Simulation summary

Compound & Symmetry & Case & Theory & Remark & Result \\
\hline
aqueous-phase rupture of the Sn–O linkage in Sn(OH)3-OSn(OH)3, a cluster mimicking SnO2, by HF2⁻ in the presence of NH4⁺ & - & via initial addition of the incoming ligand to the metal, 1 M etchant as a preformed complex, 3 added explicit waters & ωB97M-V/SMD//B3LYP-D4 & this method missed its lab check; the change with temperature is unreliable; the metal has fewer neighbors than in many solids, so may react far more easily than its film; the metal may hold too few waters; ωB97M-V's barriers on metals are below measured ones; forms with a further bridge, which can be much lower, were left out & Gibbs energy barrier at 80 °C (largest rise from the reactants or any minimum reached first) 49.2 kJ/mol; log10 of the Eyring rate per bond in s⁻¹ (80 °C, 1 mol/L of preassociated etchant) 5.6 \\
nitrogen vacancy near the HfO2/GaN(0001) interface & - & GaN side of interface 1, the Ga-face (0001) of GaN facing HfO2, 1.5 Å in, 4 Ga neighbours & HISS & one site in one model; shallow levels aren't counted; the defect moves or rebonds away from this site; includes a wider rearrangement of the stack & stable charge with the Fermi level at the VBM of GaN 3 e; stable charge with the Fermi level at the CBM of GaN 1 e \\
Ir & #225 & random substitution of iridium by zinc, 5.8 defects per 100 lattice sites, static lattice, directionally averaged & LDA + Kubo-Greenwood on PBEsol geometries & - & residual resistivity 23.2 μΩ cm; residual resistivity per defect concentration 4.0 μΩ cm per % of sites \\
amorphous Ga-Zn oxide (Ga:Zn = 2:1) & - & O atom (bonded to 1 Ga and 2 Zn; 3.10 Å from the defect) at interstitial H (charge -1; as H on metal; nearest metals Ga at 1.6 Å, Zn at 2.1 Å, Zn at 2.8 Å, Ga at 2.9 Å and Zn at 3.5 Å) & r²SCAN & such values missed their lab check; a learned potential made the glass; usually not the lowest form at this charge; includes a lasting rearrangement of the glass & quadrupole coupling C_Q of ¹⁷O 5.73 MHz; field-gradient asymmetry η 0.63 \\